* monoclinic C6H2Cl4 in P21/c: DD-RSH-CAM calculated minimum vertical band gap 6.272 eV
* monoclinic hafnium triselenide (HfSe3) in P21/m, +1.5% uniaxial strain along [010]: HSE06+D3 calculated minimum vertical band gap 1.471 eV, strain-induced change in total energy 2.422 meV atom⁻¹, axial stress under uniaxial loading (tensile positive) 1.915 GPa
* trigonal TlSnSbBr6 in P312, -1.2% biaxial strain in the (0001) plane: PBEsol calculated minimum vertical band gap 1.732 eV
* scotlandite (lead(II) sulfite): HSE06@PBE calculated minimum vertical band gap 4.362 eV